Calculated properties

- one Cd atom on a free-standing trigonal-prismatic (1H) MoSe₂ monolayer missing one Se atom from its upper face: HSE06+rVV10 on r2SCAN+rVV10 geometries (remark: the same calculation in r2SCAN+rVV10 missed its lab check) adsorption energy at the most stable site, relative to the isolated atom (positive = bound) 1.35 eV, ETS (through-sheet penetration, free atom = 0) 3.54 eV, most favorable site energy, adatom on the perfect sheet as reference -1.09 eV, energy at the top of the pass-through path measured from the adatom state on the pristine monolayer 3.80 eV
- ZB gallium arsenide, substitutional Pd impurity at the Ga site, charge 0, spin 3/2, about Td symmetry, nucleus: Ga with 4 As at 2.45 Å, 6.92 Å from the atom with the most spin, mean of 12 alike: r2SCAN on HSE06 geometries (remark: the ground state is unsure) N↑ − N↓ in the atom's Voronoi cell 0.001 electrons
- reaction NH* + O* → OH* + N* on Al/Cu-terminated θ-CuAl2(101): RPBE//rev-vdW-DF2 (remark: not checked against measurements; the surface itself rearranges) ΔE_rxn (species adsorbed separately) 0.60 eV
- amorphous indium zinc oxide with an atomic In:Zn ratio of 1:2, Zn atom (bonded to 4 O; 2.94 Å from the defect) at interstitial H (charge -1; as H on metal; nearest metals Zn at 1.7 Å, Zn at 1.7 Å, Zn at 2.6 Å, Zn at 2.7 Å and Zn at 2.9 Å): LAK on r2SCAN geometries (remark: such values missed their lab check; a learned potential made the glass; usually not the lowest form at this charge; includes a lasting rearrangement of the glass) ⁶⁷Zn NQCC (C_Q) -18.7 MHz
- amorphous indium zinc oxide with an atomic In:Zn ratio of 5:1, In atom (neighbours O at 2.04, 2.11, 2.31 and 2.39 Å; H at 1.78 Å; nearest metal In at 3.23 Å; 1.78 Å from the defect) at an O vacancy holding one H (charge +1; as H on metal; the missing O was bonded to 3 In; nearest metals In at 2.1 Å, In at 2.3 Å, In at 2.4 Å, Zn at 3.1 Å and In at 3.8 Å): r2SCAN meta-GGA (remark: such values missed their lab check, which had only other elements; a learned potential made the glass; the sign means little, as η is near 1) quadrupole coupling constant C_Q of ¹¹⁵In 331 MHz, quadrupolar asymmetry 0.91
- amorphous InGaZnO₄, O atom (bonded to 1 In, 2 Ga and 1 Zn; 2.75 Å from the defect) at an O vacancy with one H 2.6 Å away (charge -1; as H on metal; the missing O was bonded to 1 In, 1 Ga and 1 Zn; the metals nearest to the vacant site are In at 1.5 Å, Ga at 1.6 Å, Ga at 2.6 Å, Ga at 3.5 Å and Ga at 3.6 Å): r2SCAN meta-GGA (remark: such values missed their lab check; a learned potential made the glass; the structure isn't a minimum in HSE06; metals trap two of the electrons, and in HSE06 such forms are almost never as stable as charge +1) ¹⁷O quadrupolar coupling constant C_Q 2.63 MHz, quadrupolar asymmetry 0.49
- 2-atom Ni cluster on TiN(111) capped by 1 ML F occupying the N sites of the following layer, most stable isomer lying flat on the surface: r2SCAN+rVV10 (remark: the flat form may be barely stable, or a saddle; an idealized termination) closest Ni···Ni contact within the cluster 2.20 Å, shortest bond length to surface F 2.04 Å, Bader net charge on the supported cluster (positive = electron-deficient) 0.50 e, ms of the cluster (Hirshfeld, net) 2.4 Bohr magnetons, adhesion energy relative to the free cluster frozen in its supported geometry (positive = bound) 0.70 eV
- amorphous In-Ga oxide (In:Ga = 3:1), O atom (bonded to 3 In; 1.97 Å from the defect) at interstitial H (charge +1; as a hydroxyl; nearest metals In at 2.4 Å, In at 2.6 Å, In at 2.6 Å, In at 2.8 Å and In at 2.9 Å): r2SCAN meta-GGA (remark: not checked against measurements; a learned potential made the glass; without the cell's charged background, about 0.2 eV higher per unit of positive charge; with the core hole its sign may differ) initial-state oxygen 1s core-electron binding energy minus its mean value in the film without defects 0.47 eV, ΔEB(O 1s, initial state) with respect to the same site in the defect-free cell 0.26 eV